First-principles data

orthorhombic Y2Cu3Zn in Fmmm, orthorhombic was studied in r²SCAN, where its interband ε2 (3 eV) equals 6.7 and its interband ε2 (5 eV) equals 4.7.
Within r²SCAN, NiPdCuAl in I-4m2 is found to have an interband ε2 (3 eV) of 9.0 and an interband ε2 (5 eV) of 5.3.
Within r²SCAN, monoclinic Ta4W5Mo4 in C2/m, monoclinic is found to have an interband ε2 (3 eV) of 20 and an interband ε2 (5 eV) of 20.
Within r²SCAN, rhombohedral LaY3Rh4 in R-3m, rhombohedral is found to have an interband ε2 (3 eV) of 11 and an interband ε2 (5 eV) of 8.2.
Ta2W3Mo in Cmmm was studied in r²SCAN, where its interband ε2 (3 eV) equals 19 and its interband ε2 (5 eV) equals 22.
La2PdP2 in P63/mmc was studied in r²SCAN, where its interband ε2 (0.5 eV) equals 0.56, its interband ε2 (0.75 eV) equals 0.15, its interband ε2 (1 eV) equals 3.3, its interband ε2 (1.25 eV) equals 14, its interband ε2 (1.5 eV) equals 13 and its interband ε2 (2 eV) equals 12.
monoclinic InGa3Bi in C2/m, monoclinic was studied in r²SCAN, where its interband ε2 (3 eV) equals 9.3 and its interband ε2 (5 eV) equals 2.7.
Within r²SCAN, orthorhombic CaYGa2 in Amm2, orthorhombic is found to have an interband ε2 (3 eV) of 8.3 and an interband ε2 (5 eV) of 8.7.
BaSr2LaSe4 in P2/m was studied in r2SCAN+rVV10, where its interband ε2 (0.5 eV) equals 0.25, its interband ε2 (0.75 eV) equals 1.5, its interband ε2 (1 eV) equals 0.73, its interband ε2 (1.25 eV) equals 1.2, its interband ε2 (1.5 eV) equals 1.2 and its interband ε2 (2 eV) equals 0.47.
Li4Pr3Ge4 in Immm was studied in r²SCAN, where its interband ε2 (0.5 eV) equals 24, its interband ε2 (0.75 eV) equals 18, its interband ε2 (1 eV) equals 15, its interband ε2 (1.25 eV) equals 14, its interband ε2 (1.5 eV) equals 15 and its interband ε2 (2 eV) equals 16.
Within r²SCAN, Pt4AgB in C2/c is found to have an interband ε2 (3 eV) of 9.8 and an interband ε2 (5 eV) of 7.8.
monoclinic Zn8GaAl2 in C2/m, monoclinic was studied in r²SCAN, where its interband ε2 (0.5 eV) equals 169, its interband ε2 (0.75 eV) equals 46, its interband ε2 (1 eV) equals 19, its interband ε2 (1.25 eV) equals 10, its interband ε2 (1.5 eV) equals 7.3 and its interband ε2 (2 eV) equals 9.5.
orthorhombic LaNi in Cmcm, orthorhombic was studied in r²SCAN, where its interband ε2 (3 eV) equals 14 and its interband ε2 (5 eV) equals 5.7.
Within r²SCAN, tetragonal SrGaN in P4/nmm, tetragonal is found to have an interband ε2 (3 eV) of 5.0 and an interband ε2 (5 eV) of 7.2.
MgCoGa4 in Pmma was studied in r²SCAN, where its interband ε2 (0.5 eV) equals 23, its interband ε2 (0.75 eV) equals 28, its interband ε2 (1 eV) equals 29, its interband ε2 (1.25 eV) equals 32, its interband ε2 (1.5 eV) equals 34 and its interband ε2 (2 eV) equals 36.
Within r²SCAN, monoclinic Sr2Ga2Al in C2/m, monoclinic is found to have an interband ε2 (3 eV) of 11 and an interband ε2 (5 eV) of 5.2.
Within r²SCAN, tetragonal Ba2Au3Zn4Al in P-4m2, tetragonal is found to have an interband ε2 (0.5 eV) of 80, an interband ε2 (0.75 eV) of 44, an interband ε2 (1 eV) of 35, an interband ε2 (1.25 eV) of 31, an interband ε2 (1.5 eV) of 26 and an interband ε2 (2 eV) of 17.
tetragonal VFeZn in I4mm, tetragonal was studied in r²SCAN, where its interband ε2 (3 eV) equals 17 and its interband ε2 (5 eV) equals 9.1.
tetragonal Ba2Pt4AuGe3 in P-4m2, tetragonal was studied in r²SCAN, where its interband ε2 (3 eV) equals 9.9 and its interband ε2 (5 eV) equals 6.3.
Within r²SCAN, V4AuC2S in P-6m2 is found to have an interband ε2 (0.5 eV) of 117, an interband ε2 (0.75 eV) of 53, an interband ε2 (1 eV) of 54, an interband ε2 (1.25 eV) of 36, an interband ε2 (1.5 eV) of 25 and an interband ε2 (2 eV) of 24.
Within r²SCAN, orthorhombic SrPdAl3 in Pnma, orthorhombic is found to have an interband ε2 (3 eV) of 13 and an interband ε2 (5 eV) of 5.3.
SmCd2 in P6/mmm was studied in r²SCAN, where its interband ε2 (3 eV) equals 12 and its interband ε2 (5 eV) equals 8.1.
Within r²SCAN, Zr3Rh4P4 in Immm is found to have an interband ε2 (0.5 eV) of 50, an interband ε2 (0.75 eV) of 37, an interband ε2 (1 eV) of 28, an interband ε2 (1.25 eV) of 22, an interband ε2 (1.5 eV) of 22 and an interband ε2 (2 eV) of 23.
Within r²SCAN, orthorhombic Pd8GaTe2 in Immm, orthorhombic is found to have an interband ε2 (3 eV) of 11 and an interband ε2 (5 eV) of 6.1.